First-principles data

At the r2SCAN-D4//ωB97X-D3(BJ) level, gaseous Fe(dmbd)(CO)2⁺ (doublet, cation of: dicarbonyl(2,3-dimethylbutadiene)iron) (remark: a ground state's spin is unsure) shows an electronic energy of the quartet relative to the doublet of 0.60 eV. At the PBE0-D3(BJ)//ωB97X-D3(BJ) level, gaseous CoMe(CO)3⁺ (doublet, cation of: tricarbonyl(methyl)cobalt) shows an electronic energy of the quartet relative to the doublet of 0.49 eV. According to ωB97M-V//ωB97X-D3(BJ), gaseous Ir(O)H⁻ (doublet, anion of: hydridooxoiridium) has an electronic energy of the quartet relative to the doublet of 0.38 eV. According to r2SCAN-D4//ωB97X-D3(BJ), gaseous Mo(PhEt)⁻ (doublet, anion of: (ethylbenzene)molybdenum) has an electronic energy of the quartet relative to the doublet of 0.20 eV. At the B2GP-PLYP-D3(BJ)//ωB97X-D3(BJ) level, gaseous WSCl2⁻ (doublet, anion of: dichlorosulfidotungsten) (remark: a ground state's spin is unsure) shows an electronic energy of the quartet relative to the doublet of 0.12 eV. At the PBE0-D3(BJ)//ωB97X-D3(BJ) level, gaseous Ru(allyl)I⁺ (doublet, cation of: (allyl)iodoruthenium) (remark: a ground state's spin is unsure) shows an electronic energy of the quartet relative to the doublet of -0.09 eV. At the PBE0-D3(BJ)//ωB97X-D3(BJ) level, gaseous RuI4⁺ (doublet, cation of: ruthenium tetraiodide) shows an electronic energy of the quartet relative to the doublet of 0.23 eV. At the ωB97M-V//ωB97X-D3(BJ) level, gaseous RuOF (name: fluorooxoruthenium) (remark: a ground state's spin is unsure) shows an electronic energy of the quartet relative to the doublet of 0.33 eV. At the PBE0-D3(BJ)//ωB97X-D3(BJ) level, gaseous FeF2(CO)3⁻ (doublet, anion of: tricarbonyldifluoroiron) (remark: the quartet is spin-contaminated, so the true gap may differ much; a ground state's spin is unsure) shows an electronic energy of the quartet relative to the doublet of 0.26 eV. At the B2GP-PLYP-D3(BJ)//ωB97X-D3(BJ) level, gaseous RuO2⁺ (doublet, cation of: ruthenium dioxide) shows an electronic energy of the quartet relative to the doublet of 1.03 eV. At the PBE0-D3(BJ)//ωB97X-D3(BJ) level, gaseous RuHCl3⁻ (doublet, anion of: trichlorohydridoruthenium) (remark: a ground state's spin is unsure) shows an electronic energy of the quartet relative to the doublet of -0.01 eV. At the ωB97M-V//ωB97X-D3(BJ) level, gaseous Ru(EtCp) (name: (ethylcyclopentadienyl)ruthenium) shows an electronic energy of the quartet relative to the doublet of 0.29 eV. At the PBE0-D3(BJ)//ωB97X-D3(BJ) level, gaseous TaCl(NMe2) (name: chloro(dimethylamido)tantalum) (remark: a ground state's spin is unsure) shows an electronic energy of the quartet relative to the doublet of -0.08 eV. According to ωB97M-V//ωB97X-D3(BJ), gaseous Mo(C6H6)⁻ (doublet, anion of: (benzene)molybdenum) has an electronic energy of the quartet relative to the doublet of 0.35 eV. According to B2GP-PLYP-D3(BJ)//ωB97X-D3(BJ), gaseous FeCpH(CO)2⁺ (doublet, cation of: dicarbonyl(cyclopentadienyl)hydridoiron) has an electronic energy of the quartet relative to the doublet of 0.60 eV. At the B2GP-PLYP-D3(BJ)//ωB97X-D3(BJ) level, gaseous Ta(O)H⁻ (doublet, anion of: hydridooxotantalum) (remark: spin-contaminated) shows an electronic energy of the quartet relative to the doublet of 0.37 eV.